Calculated properties

crystal, case, theory, remark, net growth per cycle (GPC) of Mo at 100 °C [atoms/nm²], net growth per cycle (GPC) of Si at 100 °C [atoms/nm²]
"thermal ALD of MoSi2 on Si-terminated tetragonal MoSi2(112) from MoH2Cp2, then SiH3CH3", "doses: 10 Pa for 2 s then 100 Pa for 10 s, with 5 s purges", a mean-field microkinetic model on optB88-vdW//rev-vdW-DF2 (worse than guessing on published processes), "this model missed its lab check; growth from the precursor alone may be false; the model has no sink for the precursor's carbon, so any that stays limits growth; saturation is unsure, as dense layers rebuild the surface; no growth of MoSi2; that may be false, as this functional puts deposition too far uphill", 0.00, 0.00
"thermal ALD of Mo₅Si₃ on Si-terminated Mo₅Si₃(110) using MoF₅, Si₂Cl₆ and H₂ in sequence", "doses: 10 Pa for 2 s then 100 Pa for 10 s then 100 Pa for 10 s, with 5 s purges", a mean-field microkinetic model on r2SCAN+rVV10//rev-vdW-DF2 (worse than guessing on published processes), "this model missed its lab check; growth from the precursor alone may be false; saturation is unsure, as dense layers rebuild the surface; no growth of Mo5Si3; that may be false, as this functional puts deposition too far uphill", 0.00, 0.00